Computed values

r²SCAN predicts that the Mg-Ni-Cu-Zn compound MgNiCuZn (space group F-43m, cubic) has an elastic constant (C11) of 130 GPa, an elastic constant (C12) of 109 GPa and an elastic constant (C44) of 87.0 GPa.

r²SCAN gives the Ti-Ru-Rh-Al compound TiRuRhAl (space group F-43m, cubic) an elastic constant (C11) of 424 GPa, an elastic constant (C12) of 129 GPa and an elastic constant (C44) of 127 GPa.